When an In atom (bonded to 5 O at 2.07 to 2.19 Å) in reduced-density amorphous InGaZnO4 (ρ = 4.75 g cm⁻³) (defect-free, quenched sample 3) is calculated with LAK on r2SCAN geometries (remark: such values missed their lab check, which had only other elements; a learned potential made the glass), the ¹¹⁵In nuclear quadrupole coupling constant (C_Q) is 226 MHz.